{"compound": "NaU3O8", "space_group": "R-3", "method": "r2SCAN+U", "calculated density [g/cc]": 9.29, "energy above the lowest-energy combination of other phases [meV/atom]": 3}
{"compound": "LiAgCl2", "space_group": "P63mc", "method": "r²SCAN", "calculated density [g/cc]": 4.02, "energy above the lowest-energy combination of other phases [meV/atom]": 26, "atomization energy per atom [eV atom⁻¹]": 3.09}
{"compound": "ScNi", "space_group": "Pm-3m", "method": "r²SCAN", "bulk elastic modulus [GPa]": 117}
{"compound": "Rb2O", "space_group": "Cmcm", "method": "r²SCAN", "calculated density [g/cc]": 4.18, "energy above the lowest-energy combination of other phases [meV/atom]": 115, "atomization energy per atom [eV atom⁻¹]": 2.39, "experiment": "Rb2O (Fm-3m): density = 4 g/cm³, cohesive energy = 2.57 eV per atom"}
{"compound": "V2Ni3Pt3", "space_group": "R-3m", "method": "r²SCAN", "total magnetic moment per atom [μB/atom]": 0.06}
{"compound": "BiF3", "space_group": "Ama2", "method": "GGA-PBEsol", "total magnetic moment per atom [μB/atom]": 0.00}
{"compound": "TaRhSb", "space_group": "F-43m", "method": "r²SCAN", "calculated density [g/cc]": 11.43, "atomization energy per atom [eV atom⁻¹]": 5.60, "Fermi-level density of states [per eV per atom]": 0.86}
{"compound": "KCrSn2O6", "space_group": "P2/m", "method": "r2SCAN+U", "E_f [eV atom⁻¹]": -1.99}
{"compound": "TiNbS2", "space_group": "P-6m2", "method": "r²SCAN", "bulk elastic modulus [GPa]": 169}
{"compound": "ellisite (Tl3AsS3)", "method": "an optimally tuned hybrid (PBE-based, with a spin-orbit correction)", "calculated band gap indirectness (E_dir − E_g) from the optimally tuned hybrid [eV]": 0.02}
{"compound": "K2Cr3SbO8", "space_group": "C2/m", "method": "HSE", "spin-alignment-induced bandgap narrowing in HSE06 [eV]": 0.66, "HSE06 band gap in the ferromagnetic state [eV]": 3.16}
{"compound": "BaZrO3", "space_group": "P6_3/mmc", "method": "r²SCAN", "calculated density [g/cc]": 5.77, "energy above the lowest-energy combination of other phases [meV/atom]": 145, "atomization energy per atom [eV atom⁻¹]": 6.70, "experiment": "BaZrO3 (cubic, Pm-3m): density = 6.26 g/cm³ (theoretical (X-ray) density)"}